Calculated properties

Calculations on Ti$_{2}$Nb$_{4}$N$_{3}$ (Cm, no. 8) with DFT (r2SCAN) yield an a-axis lattice constant of 5.281 angstrom, a b of 9.083 angstrom, a c-axis lattice parameter of 4.886 angstrom, a density ρ of 7.218 g/cc, a mean nearest-neighbor separation of 2.115 angstrom and a β (conventional cell) of 91.06 deg.